Simulation summary

formula & space group & case & method & conduction band minimum below the vacuum level [eV] \\
\hline
Gd2O3 & - & (0001) film, about 12 Å thick, with Se for the outermost O & DFT (PBEsol) & 5.5 \\
Au1 Bi1 O3(010) surface & Ama2, No. 40 & 6.6 Å thin film & DFT-LDA & 4.7 \\
O3 Pd1 Sr2(001) surface & Immm, No. 71 & 6.4 Å thin film & HSE06@PBE & 2.1 \\
gallium(III) nitride & - & (110)-oriented film, ca. 11 Å thick, outermost gallium exchanged for boron & MS2 & 4.8 \\